{"formula": "NbIrAgAl", "sg": "P42/mmc", "xc": "OFR2", "density of states within about 0.2 eV of the Fermi energy [states/eV per atom]": 0.544}